RbAg3Sb2 (C2/m), (001)-oriented surface by DFT-r2SCAN (remark: perhaps lowered by a distortion) -> surface energy γ 0.36 J/m^2
Pd5Te (C2/m), (001)-oriented surface by DFT-r2SCAN -> surface energy γ 1.17 J/m^2
GdMgIn (P-62m) by DFT-r2SCAN -> volume 25.9 A^3/atom
Sn8Ge(SCN)7NSF8 (Cm), no spin by HSE06+D3 -> calculated bandgap 3.03 eV
Dy3TaO7 (C222_1) by the study of doping limits (r2SCAN, against HSE06's band edges) -> n-type doping limit below the conduction band minimum 1.02 eV, p-type doping limit relative to the valence band maximum 1.27 eV
TaWSe4 (P-6m2) by r2SCAN+D4 (remark: the magnetic order is undecided) -> net magnetization 0.12 Bohr magnetons per atom
InGaTe (P3m1) by r2SCAN+rVV10 -> volume 26.8 A^3/atom
La3CdAlS7 (P63) by a calculation of effective masses (r2SCAN on HSE06's structure, without spin-orbit coupling) -> separation ΔE between the top valence band and the next lower band at the hole band edge 0.23 eV
Sc3Mn4Ge4 (Immm), (011) surface by DFT-r2SCAN -> surface energy γ 1.30 J/m^2
Ta2Nb3C4 (C2/m), isolated Ru impurity by DFT-r2SCAN -> dilute heat of solution of Ru 1.39 eV, Ru dissolution enthalpy under solute-saturated conditions 1.63 eV, misfit volume of Ru -1.9 Å³
HfRh2Sn2 (Pmmn), neutral V_Hf defect, Hf-rich by DFT-r2SCAN -> E_f 2.72 eV
Ti4AlC3 (P6_3/mmc) by DFT-r2SCAN -> rigidity modulus 149 GPa, Young's modulus 352 GPa
ZnNiSi2O6 (C2/c) by harmonic phonons (r2SCAN+U, with PBEsol+U's Born charges) -> lowest optical phonon frequency at Γ from r2SCAN+U (negative if imaginary) 112 cm^-1, max. phonon frequency at q = 0 (r2SCAN+U, without NAC) 1066 cm^-1, lowest vibrational frequency among modes that double the unit cell (r2SCAN with Hubbard U, negative for an unstable mode) 40 cm^-1, largest imaginary phonon frequency (r2SCAN+U, reported as negative, 0 if none) 0 cm^-1, phonon ω_max (r2SCAN+U) 1120 cm^-1, ⟨ωph⟩ (r2SCAN+U) 471 cm^-1
Ba2MgB6O12 (R-3) by DFT-HSE06 -> calculated direct band gap 7.68 eV
InNbO3 (R-3) by r2SCAN+rVV10 -> exfoliation energy normalised by in-plane area 18.83 meV/Å^2
Ca2SiO4 (dicalcium silicate) (Fd-3m) by DFT-r2SCAN -> rigidity modulus 81 GPa, Young's modulus 205 GPa; vs experiment: Ca2SiO4 (phase not stated): Young's modulus 140 GPa
Cd3SiO5 (P4/nmm) by DFT-r2SCAN (remark: without LO-TO splitting) -> maximum zone-center phonon frequency (no LO-TO splitting) 952 cm^-1
Pb15TiO17 (Pmm2), neutral V_Pb defect by DFT-r2SCAN -> change in net magnetic moment per vacancy 0.00 Bohr magnetons
BaZnIn (C2/m) by DFT-r2SCAN -> volume 29.6 A^3/atom
BaCu3O4 (Cmmm) by DFT-r2SCAN -> calculated direct band gap 1.05 eV, calculated E_gap with SO coupling 0.58 eV
BaGa12O19 (barium hexagallate) (P6_3mc) by DFT-r2SCAN -> hole polaron level depth (ε_pol − E_VBM) 1.53 eV, self-trapping energy for holes 0.611 eV
AgCoPO4 (P-1) by r2SCAN+U -> calculated direct band gap 2.36 eV, calculated E_gap with SO coupling 2.26 eV
TmNiGa4 (Cmcm), (112)-oriented surface by DFT-r2SCAN -> adsorption energy of the undissociated H2S molecule with the r²SCAN meta-GGA -0.85 eV
Ca2Pd9As3 (C2/c), I_i defect by DFT-r2SCAN -> interstitial iodine binding energy -2.01 eV, relaxation volume of one I interstitial 36.8 Å³, change in total magnetic moment of the cell on adding one I atom 0.00 Bohr magnetons